DFT results

Within HSE06, aluminum-site cadmium (Cd$_{\mathrm{Al}}$) in 2H-AlN (charge 0, spin 1/2, about C3v symmetry, nucleus: N with 3 Al at 1.83 to 1.87 Å and 1 Cd at 2.12 Å, 3.49 Å from the atom with the most spin, mean of 3 alike) is found to have a ¹⁴N A-tensor eigenvalue of smallest magnitude of -1.78 MHz, a ¹⁴N A-tensor eigenvalue of intermediate magnitude of -1.82 MHz, a ¹⁴N HFC tensor principal value of greatest magnitude of 7.62 MHz and a core-polarization contribution to the ¹⁴N isotropic hyperfine coupling constant of -3.05 MHz. Ti on B's site in BN (F-43m) (charge 0, spin 1/2, about D2d symmetry, nucleus: N with 4 B at 1.54 to 1.57 Å, 3.99 Å from the atom with the most spin, mean of 8 alike) was studied in HSE06, where its ¹⁴N A-tensor eigenvalue of smallest magnitude equals 0.74 MHz, its ¹⁴N A-tensor eigenvalue of intermediate magnitude equals 0.76 MHz, its ¹⁴N HFC tensor principal value of greatest magnitude equals 1.16 MHz and its core-polarization contribution to the ¹⁴N isotropic hyperfine coupling constant equals -0.03 MHz. A pair made of gallium-site lithium and gallium-site boron (Li$_{\mathrm{Ga}}$–B$_{\mathrm{Ga}}$) in wurtzite GaN (charge -1, spin 1/2, about C1 symmetry, nucleus: N with 1 B at 1.65 Å and 3 Ga at 2.00 to 2.01 Å, 2.51 Å from the atom with the most spin) was studied in HSE06, where its ¹⁴N A-tensor eigenvalue of smallest magnitude equals 11.7 MHz, its ¹⁴N A-tensor eigenvalue of intermediate magnitude equals 11.7 MHz, its ¹⁴N HFC tensor principal value of greatest magnitude equals 23.7 MHz and its core-polarization contribution to the ¹⁴N isotropic hyperfine coupling constant equals -3.81 MHz.